We ran HSE06 on TaWCN (P6̄m2, #187) (remark: doubtful: it includes the strain energy of another functional's geometry) and found that its formation energy per atom is -0.6 eV/atom.
When NbRu₄Zn₂Ge (P4/mmm, #123) is calculated with r²SCAN, the formation energy per atom is -0.3 eV/atom.
When IrPtGeSi (Pmc2₁, #26) is calculated with LDA (remark: doubtful: it includes the strain energy of another functional's geometry), the formation energy per atom is -0.6 eV/atom.
When SnPtGe (F4̄3m, #216) is calculated with SOGGA, the formation energy per atom is -0.4 eV/atom.
When TlNa₂CuO₂ (I4mm, #107) is calculated with PBEsol, the formation energy per atom is -1.0 eV/atom.
We ran HSE06 on Hg₃Zn₄Se₇ (R3, #146) and found that its formation energy per atom is -0.6 eV/atom.
When W2CuCS2 (P3m1) is calculated with HSE06, the formation energy per atom is -0.2 eV/atom.
When Ti₂SeO (P6̄2m, #189) is calculated with HSE06, the formation energy per atom is -1.4 eV/atom.
When InB₃P₂As₂ (Amm2, #38) is calculated with TM, the formation energy per atom is 0.2 eV/atom.
When YBiO₄ (P2/c, #13) is calculated with HSE06, the formation energy per atom is -2.0 eV/atom.
We ran r²SCAN on InAl3P3As (Pmm2) and found that its formation energy per atom is -0.6 eV/atom.
We ran vdW-DF-cx on chalcopyrite MgSiP2 (I-42d) and found that its formation energy per atom is -0.4 eV/atom.
We ran SCAN+rVV10 on PtTeBr₂ (P2₁/m, #11) (remark: doubtful: it includes the strain energy of another functional's geometry) and found that its formation energy per atom is -0.6 eV/atom.
When VCo₃Si₄ (R3, #146) is calculated with LDA, the formation energy per atom is -0.6 eV/atom.
We ran PET-MAD-S 1.6 (machine-learned potential) on TaTiSi (I4/mmm, #139) and found that its formation energy per atom is -0.6 eV/atom.
When InAlTe₃ (Cc, #9) is calculated with r2SCAN+SOC, the formation energy per atom is -0.5 eV/atom.